Formula, Case, Theory, Remark, Activation barrier relative to the adsorbed reactant [eV]
the reaction CH3CH(CH3)OH* → CH3CH(CH3)O* + H* on Ir(111) precovered with 7.8 Cl per nm², 1.03 nm² cell, rev-vdW-DF2, "this method missed its lab check on clean surfaces' barriers; the layer rearranges into a higher form than its reference, and a lower one may exist; the barrier may be too high, as the path starts above the reactants' lowest state; the search may have missed a lower arrangement of the layer", 1.30